{"compound": "Li₂HfO₃", "space_group": "Cmmm", "method": "HSE06, on the structure from r²SCAN", "high-frequency dielectric constant (HSE06)": 3.38}
{"compound": "Na₂ZnO₂", "space_group": "P2₁/c", "method": "HSE06, on the structure from r²SCAN", "high-frequency dielectric constant (HSE06)": 3.01}
{"compound": "Zn₃Ta₂O₈", "space_group": "C2/c", "method": "HSE06, on the structure from r²SCAN", "high-frequency dielectric constant (HSE06)": 3.86}
{"compound": "ilmenite-type MnSnO₃", "space_group": "R3̄", "method": "HSE06, on the structure from r²SCAN", "high-frequency dielectric constant (HSE06)": 4.00}